DFT results

* RbO₂, film with its surfaces parallel to the (100) planes, ≈10-Å-thick layer: DFT (PBEsol) lattice parameter a 4.072 Å, b 6.809 Å, mean distance to the closest neighbouring atom 1.806 Å, distance between the outermost atomic planes 8.067 Å